CuCo2 (C2/m)
functional: GGA-PBEsol
DOS within ~0.2 eV of E_F: 0.885 states/eV per atom
degree of spin polarisation around E_F: -61.77 %
largest local spin magnetic moment μ_spin: 1.631 Bohr magnetons